r²SCAN gives MgTaSb (space group P4/nmm) (cell parameters taken from MgHfSb) a density of electronic states g(E) within roughly 0.2 eV on either side of the Fermi level of 0.667 states/eV per atom, a direction-averaged ωp of 2.361 eV, an in-plane Drude plasma frequency of 2.689 eV, an intraband plasma frequency ωp (E ∥ c) of 1.505 eV, a ρ0λ averaged over transport directions of 26.22 10⁻¹⁶ Ω m² and a resistivity–mean free path product in the basal plane of 20.44 10⁻¹⁶ Ω m². r²SCAN gives Ti2NiAu (space group P4mm) a density of electronic states g(E) within roughly 0.2 eV on either side of the Fermi level of 0.698 states/eV per atom and an average band velocity magnitude at EF of 3.058 10⁵ m/s. r²SCAN gives Ca3AlO (space group Pm-3m) a density of electronic states g(E) within roughly 0.2 eV on either side of the Fermi level of 0.638 states/eV per atom. BLYP gives Zr2TiPd2In3 (space group Amm2) a density of electronic states g(E) within roughly 0.2 eV on either side of the Fermi level of 0.817 states/eV per atom, a spin polarisation of the electronic states near the Fermi level of 6.05 % and a highest spin magnetic moment among all atomic sites of 0.434 μB. HSE06 predicts that MoNi2Al3 (space group P4/mmm) has a density of electronic states g(E) within roughly 0.2 eV on either side of the Fermi level of 0.274 states/eV per atom. PBEsol gives ScZrV2As2 (space group I4mm) a density of electronic states g(E) within roughly 0.2 eV on either side of the Fermi level of 0.425 states/eV per atom, a polycrystalline shear modulus in the Voigt-Reuss-Hill approximation of 84.73 GPa, an aggregate Young's modulus Y (VRH) of 214.5 GPa, an elastic tensor component C11 of 219.9 GPa, an elastic tensor component C12 of 131.7 GPa and an elastic tensor component C13 of 95.44 GPa. PBEsol gives Pt5Zn (space group Cmmm) a density of electronic states g(E) within roughly 0.2 eV on either side of the Fermi level of 0.830 states/eV per atom, a polycrystalline shear modulus in the Voigt-Reuss-Hill approximation of 82.42 GPa, an aggregate Young's modulus Y (VRH) of 223.7 GPa, a Poisson's ratio (Hill) of 0.357, a polycrystalline longitudinal sound velocity of 4.345 km/s and a polycrystalline transverse sound velocity of 2.051 km/s. BEEF-vdW predicts that La4CuIn (space group P4/mmm) (remark: doubtful) has a density of electronic states g(E) within roughly 0.2 eV on either side of the Fermi level of 1.645 states/eV per atom. TM predicts that hcp Ti ((10-10)-plane biaxial strain: +2.4%, cell clamped out of plane) has a density of electronic states g(E) within roughly 0.2 eV on either side of the Fermi level of 1.111 states/eV per atom, an average band velocity magnitude at EF of 2.717 10⁵ m/s, a ΔE vs. the undeformed cell of 13.30 meV/atom and an avg. in-plane stress (+ = tension) of 6.008 GPa. HSE12s gives A15 V3Sb (space group Pm-3n) a density of electronic states g(E) within roughly 0.2 eV on either side of the Fermi level of 0.294 states/eV per atom. r²SCAN gives IrCu8 (space group I4/mmm) (+1.5% axial strain along [110] at fixed cross-section) a density of electronic states g(E) within roughly 0.2 eV on either side of the Fermi level of 0.440 states/eV per atom, a ΔE vs. the undeformed cell of 1.836 meV/atom and an applied uniaxial stress (σ > 0 for tension) of 3.151 GPa. PBEsol gives Ag3BiTe4 (space group I4/mmm) (cell parameters taken from In3BiTe4) (remark: doubtful) a density of electronic states g(E) within roughly 0.2 eV on either side of the Fermi level of 0.678 states/eV per atom. PBEsol predicts that V7Ir (space group I4/mmm) has a density of electronic states g(E) within roughly 0.2 eV on either side of the Fermi level of 0.864 states/eV per atom, a polycrystalline shear modulus in the Voigt-Reuss-Hill approximation of 81.34 GPa, an aggregate Young's modulus Y (VRH) of 218.1 GPa, an elastic tensor component C11 of 328.7 GPa, an elastic tensor component C12 of 197.8 GPa and an elastic tensor component C13 of 158.8 GPa. HISS gives LaGa2Al2 (space group I4/mmm) a density of electronic states g(E) within roughly 0.2 eV on either side of the Fermi level of 0.372 states/eV per atom. r²SCAN gives HfNi (space group P4/nmm) a density of electronic states g(E) within roughly 0.2 eV on either side of the Fermi level of 1.133 states/eV per atom and an average band velocity magnitude at EF of 2.055 10⁵ m/s. MS0 predicts that HfNb2Al (space group P4/mmm) has a density of electronic states g(E) within roughly 0.2 eV on either side of the Fermi level of 0.947 states/eV per atom and an average band velocity magnitude at EF of 3.076 10⁵ m/s. LDA predicts that W4Nb3 (space group R-3m) has a density of electronic states g(E) within roughly 0.2 eV on either side of the Fermi level of 0.468 states/eV per atom. SCAN gives Cd4SSeTe2 (space group R-3m) (external pressure of 1.5 GPa) a density of electronic states g(E) within roughly 0.2 eV on either side of the Fermi level of 0.235 states/eV per atom. r²SCAN gives Hf4AsSnN2 (space group P-6m2) (cell parameters taken from Hf4AuSnN2) a density of electronic states g(E) within roughly 0.2 eV on either side of the Fermi level of 0.372 states/eV per atom. HSE06 predicts that MnIrPtAu (space group Pmmm) (remark: not the ground state) has a density of electronic states g(E) within roughly 0.2 eV on either side of the Fermi level of 0.469 states/eV per atom, a spin polarisation of the electronic states near the Fermi level of -17.00 %, a polycrystalline shear modulus in the Voigt-Reuss-Hill approximation of 83.17 GPa, an aggregate Young's modulus Y (VRH) of 219.4 GPa, a highest spin magnetic moment among all atomic sites of 4.349 μB and a Poisson's ratio (Hill) of 0.319. HSE06 predicts that ScZr2PdCu2Al3 (space group Amm2) has a density of electronic states g(E) within roughly 0.2 eV on either side of the Fermi level of 0.461 states/eV per atom. HSE06 predicts that PdMn3B2 (space group Fmm2) has a density of electronic states g(E) within roughly 0.2 eV on either side of the Fermi level of 0.228 states/eV per atom, a spin polarisation of the electronic states near the Fermi level of 12.09 % and a highest spin magnetic moment among all atomic sites of 3.868 μB. PBEsol+SOC predicts that PdCo8 (space group I4/mmm) (+2% biaxial strain in the (001) plane) has a density of electronic states g(E) within roughly 0.2 eV on either side of the Fermi level of 1.174 states/eV per atom, a highest spin magnetic moment among all atomic sites of 1.711 μB and a largest magnitude of the atomic orbital moment μL of 0.079 μB. HSE06 predicts that In2B3P4As (space group R3m) has a density of electronic states g(E) within roughly 0.2 eV on either side of the Fermi level of 0.153 states/eV per atom. OFR2 predicts that TiMn2Ga (space group Fm-3m) (cell parameters taken from WMn2Ga) (remark: doubtful) has a density of electronic states g(E) within roughly 0.2 eV on either side of the Fermi level of 0.442 states/eV per atom, an average band velocity magnitude at EF of 2.101 10⁵ m/s, a spin polarisation of the electronic states near the Fermi level of -83.87 % and a highest spin magnetic moment among all atomic sites of 1.882 μB. BEEF-vdW predicts that TaWCSe2 (space group P3m1) has a density of electronic states g(E) within roughly 0.2 eV on either side of the Fermi level of 0.386 states/eV per atom. PBEsol gives Ta4Rh3 (space group P6/mmm) a density of electronic states g(E) within roughly 0.2 eV on either side of the Fermi level of 0.754 states/eV per atom, a polycrystalline shear modulus in the Voigt-Reuss-Hill approximation of 132.5 GPa, an aggregate Young's modulus Y (VRH) of 339.2 GPa, an elastic tensor component C11 of 493.0 GPa, an elastic tensor component C12 of 154.1 GPa and an elastic tensor component C13 of 128.0 GPa. LDA predicts that CaLaNi2Si4 (space group Amm2) (+2% (100) biaxial strain) has a density of electronic states g(E) within roughly 0.2 eV on either side of the Fermi level of 0.441 states/eV per atom. PBEsol predicts that HfNbTi2N2 (space group Pm) (cell parameters taken from HfZrTi2N2) has a density of electronic states g(E) within roughly 0.2 eV on either side of the Fermi level of 0.479 states/eV per atom, a direction-averaged ωp of 3.370 eV and a ρ0λ averaged over transport directions of 16.42 10⁻¹⁶ Ω m². r²SCAN predicts that Co3NiFe4 (space group Im-3m) has a density of electronic states g(E) within roughly 0.2 eV on either side of the Fermi level of 0.809 states/eV per atom, a spin polarisation of the electronic states near the Fermi level of -66.97 % and a highest spin magnetic moment among all atomic sites of 3.103 μB. r²SCAN predicts that MgIn2 (space group C2/c) (remark: doubtful) has a density of electronic states g(E) within roughly 0.2 eV on either side of the Fermi level of 0.412 states/eV per atom, a direction-averaged ωp of 7.539 eV and a ρ0λ averaged over transport directions of 10.01 10⁻¹⁶ Ω m². HSE06 gives phi-AgIn2 (space group I4/mcm) (-2% biaxial strain in the (001) plane) a density of electronic states g(E) within roughly 0.2 eV on either side of the Fermi level of 0.350 states/eV per atom and an avg. in-plane stress (+ = tension) of -1.232 GPa.